Calculated properties

With HSE06+D3(BJ), we obtain for an O vacancy in the near-interface region of amorphous SiO₂ on a single MoS₂ layer (a-SiO₂ side, 7.5 Å from interface 1, site with 2 Si nearest neighbors) (remark: one site in one model) a spin-only total magnetic moment of the supercell, charge state +2 of 0.00 μ_B and a minimum silicon–silicon separation across the vacancy in the +2 charge state of 4.45 Å.
With LAK on r2SCAN geometries, we obtain for an O atom (bonded to 3 Ga at 1.85 to 1.99 Å) in Ga₂O₃ in the amorphous state (quenched structure 7, no defects) (remark: such values missed their lab check; a learned potential made the glass) a C_Q (e²qQ/h) of ¹⁷O of 4.72 MHz.
With r2SCAN, we obtain for the Ga vacancy-H complex in the near-interface region of Si₃N₄ on polar faces of Al₀.₂₅Ga₀.₇₅N (within Al₀.₂₅Ga₀.₇₅N at 3.2 Å from interface 1, formed by Si₃N₄ and the metal-polar (0001) surface of Al₀.₂₅Ga₀.₇₅N) (remark: one site in one model; the defect moves or rebonds away from this site; includes a wider rearrangement of the stack; the same calculation in HSE06 missed its lab check) an ε(+4/0) − E_VBM, Al₀.₂₅Ga₀.₇₅N of 0.06 eV.
With RPBE ΔSCF on r2SCAN+rVV10 geometries, we obtain for an O atom (in C6MoO5; bonded to C, and to Ti of the surface) of reacted Mo(CO)6 (split into C6MoO5 (on Si and Ti) and O (on Si and Ti)) on bare C54-phase TiSi₂(001) (0.64 nm⁻² coverage) (remark: its lab check passed, but had no case like this; the thin slab distorts; the surface is metastable, as it has a lower form; other products may be lower) an O 1s core-level binding energy relative to EF (calibrated against one experimental peak) of 533.02 eV.
With PBEsol, we obtain for BaTiO₃ in the perovskite structure with 1 Zn and 2 La substituting for Ti and Ba, respectively, per 8 f.u. (most stable configuration found, fully relaxed, monoclinic Cm, pseudocubic a ≤ b ≤ c) (remark: the same calculation in r2SCAN+rVV10 missed its lab check; the cell is polar, so this may be a frozen ferroelectric's response) a wavenumber of the soft transverse optical phonon polarised along a of 59 1/cm, a frequency of the b-polarised soft phonon of 142 1/cm, a polar soft-mode frequency ωSM along c of 142 1/cm, an a-axis soft-mode contribution normalized to the a-axis ionic dielectric constant of 0.60, a Δε_soft/ε_ion along b of 0.15 and a soft-mode share of the c-axis lattice permittivity of 0.15.
With HSE06 on r2SCAN geometries, we obtain for a Zn atom (bonded to 4 O; 3.55 Å from the defect) (the lower in coupling of 2 such) at interstitial H (charge -1; as H on metal; nearest metals Zn at 1.6 Å, In at 1.9 Å, Zn at 2.7 Å, Zn at 3.0 Å and Zn at 3.1 Å) in amorphous In-Zn-O with In:Zn = 1:3 (remark: such values missed their lab check; a learned potential made the glass; usually not the lowest form at this charge) a ⁶⁷Zn quadrupolar coupling constant C_Q of -16.9 MHz.
With PBE0-D4//rev-vdW-DF2, we obtain for solid Ga(C7H9N)Cl3 (C7H9N has SMILES Cc1cncc(C)c1) (molecular crystal, space group P-1, 2 formula units per primitive cell) (remark: the same calculation in rev-vdW-DF2 missed its lab check on differences between like compounds; melting and decomposition are ignored; this method overstates metal-organics' vapor pressures, on average over tenfold; a very soft mode may overstate the entropy and pressure) a log10 of the 100 °C saturation vapor pressure in Pa of 0.5.
With r2SCAN+rVV10, we obtain for the etch step *Zn + *OH + HF(g) → *Zn-F + H2O(g) (HF turning OH into H2O, with its F going to Zn) on a-InGaZnO₄ surface, OH coverage 6.9 nm⁻² (surface area of 1.16 nm² per cell) (remark: not checked against measurements; one patch of a glass that a learned potential made; the surface is metastable, as it has a lower form) a ΔE_ads before reaction (negative if bound) of -0.97 eV, a ΔEr from isolated reactants to desorbed products of 0.23 eV, a lowest reaction energy found among the sites, separated reactants to separated products of -0.33 eV and a reaction energy from the separated reactants to the adsorbed products, before desorption of -1.34 eV.
With DD-r2SCAN, we obtain for the Cu_La defect in hexagonal La₂O₃ (net spin moment: 1 μB for charge -1, 0 μB for charge -2) (remark: it has rearranged away from the named sites) a charge-state transition level (-1/-2) referenced to the VBM of 3.16 eV and a charge-state transition level (-1/-2) under the CBM of 2.87 eV.
With LDA on r2SCAN+rVV10 geometries, we obtain for a free-standing (112) film of 8 cation layers cut from tetragonal (P42/nmc) HfO2 (indexed on a 3.6 × 3.6 × 5.2 Å cell, with 3 NH3 taken up on each face per 36 Å² cell) (remark: not checked against measurements; the film left that phase as it relaxed, and what it became depends on the search; the bare film is only metastable) an adsorption energy per NH₃ relative to the bare film (negative if favorable) of -1.652 eV.
With B2GP-PLYP-D3(BJ)//ωB97X-D3(BJ), we obtain for the gas-phase dissociative ionization e⁻ + MgCp(tBu) → MgCp⁺ + tBu + 2 e⁻ (remark: not checked against measurements) a thermodynamic threshold energy at 0 K of 8.66 eV.
With HSE06, we obtain for the Sc_Si defect in zircon-type ZrSiO₄ (chemical potentials referenced to the elemental phases) (remark: a hybrid suits this metal reservoir poorly; not checked against measurements) an E_form (EF at midgap) of 1.00 eV, a stable charge state q at midgap EF of -1 e and a formation energy in the -1 charge state with the Fermi level at the valence band maximum of 4.23 eV.